Simulation summary

| Formula | Space group | Method | Electron effective mass m* [m_0] |
|---|---|---|---|
| YCuGeS<sub>4</sub> | I-4 | DFT (LDA) | 0.32 |
| TlAsF<sub>4</sub> | C2 | WC | 1.52 |
| HfSi<sub>2</sub>C<sub>3</sub> | Pmm2 | MS-B86bl | 0.38 |
| GaNbO<sub>4</sub> (gallium niobate) | I-4 | optPBE-vdW | 1.53 |
| Al<sub>3</sub>InP<sub>2</sub>Sb<sub>2</sub> | Cmm2 | DFT (r2SCAN) | 0.22 |
| Cs2CaMnBr6 | P-3m1 | DFT (PBEsol) | 1.79 |
| BeCdSSe | Pmn2<sub>1</sub> | DFT (r2SCAN) | 0.24 |
| Cd2HgZnTe4 | P3m1 | TASK | 0.10 |